First-principles data

Formula, Symmetry, System, Functional, Remark, Formation energy [eV per atom]
Ta₂CoAgCu₄, #25, 1/1 SL, GGA-PBEsol, -, 0.12
Ca₂GeSiN₄, #82, -, PET-OMat-S (machine-learned potential), -, -0.98
LiCuSiS₃, #1, 1/1 SL, SevenNet-0 (machine-learned potential), -, -0.74
Fe₂PtNi₃, #123, -, PET-OMat-S (machine-learned potential), -, -0.06
TiNbIr₂SiGe, #187, 2/2 SL, r2SCAN+SOC, doubtful: the cell's symmetry or starting geometry may have kept it from a lower structure, -0.76
LiMgYAg, F-43m, 1 + 1 superlattice, GGA-PBEsol, -, -0.07
Ge2SnPbC2, Pmm2, 2 + 2 superlattice, r²SCAN, doubtful: it includes the strain energy of another functional's geometry, 0.83
TaNb₃Ni₄, #107, -, N12, doubtful: it includes the strain energy of another functional's geometry, -0.18
CoCu₂, #63, -, GGA-PBEsol, -, 0.17
VMo₂Si₃C₆, #156, -, OFR2, doubtful: it includes the strain energy of another functional's geometry, 0.11
D022 VPd₃, #139, -, BEEF-vdW, doubtful: it includes the strain energy of another functional's geometry, -0.19
Sr₂Y₂CuAgSeSTe₄, #38, 1/1 SL, MACE-MPA-0 (machine-learned potential), -, -1.34
InAl₂GaAs₂Sb₂, #1, -, HSE, -, -0.37
HfInN₂, #123, 1/1 SL, r²SCAN, -, -0.71
CsKTlGaPb₂, #25, 1/1 SL, PET-OMat-S (machine-learned potential), -, -0.13
Zr₂Ta₂SeSTe₆, #156, 2/2 SL, r2SCAN+D3(BJ), -, -0.88
NiCu₃, #139, -, GGA-PBEsol, -, 0.00
CrHfN₂, #141, -, HSE, doubtful: it includes the strain energy of another functional's geometry, -1.22
NaCdInS3, Cm, -, GGA-PBEsol, -, -0.75
MnFeIr4Co2, Pmmm, 2 + 2 superlattice, HSE, not the ground state; doubtful: it includes the strain energy of another functional's geometry, -0.02
Au₂MnRhS₄, #3, 1/1 SL, MACE-MPA-0 (machine-learned potential), -, -0.34
NaCuMnTeSe, #156, 1/1 SL, SCAN, doubtful: it includes the strain energy of another functional's geometry, -0.64
Co2NiCuAl2In2, Pmm2, 1 + 1 superlattice, HSE, doubtful, -0.19
IrRhCo₈, #10, 1/1 SL, GGA-PBEsol, -, 0.06
Li₂Au₂Ni, #59, 2/2 SL, GGA-PBEsol, -, -0.24
ZrTaNbN, P21/m, 2 + 2 superlattice, r²SCAN, -, -0.96
La₂VWN₄, #123, 1/1 SL, optB88-vdW, doubtful: it includes the strain energy of another functional's geometry, -1.36
Co₂NiAl, #225, -, r²SCAN, doubtful: it includes the strain energy of another functional's geometry, -0.20
Cs₃Rb₃TeSe₅, #157, 1/1 SL, DFT-LDA, -, -0.93
BaHI, #129, -, PET-MAD-S 1.6 (machine-learned potential), -, -1.53
Mg₅Cd₅Y₂, #47, 1/1 SL, vdW-DF2, doubtful: it includes the strain energy of another functional's geometry, -0.13
MoPt₂, #71, -, DFT-LDA, doubtful: it includes the strain energy of another functional's geometry, -0.40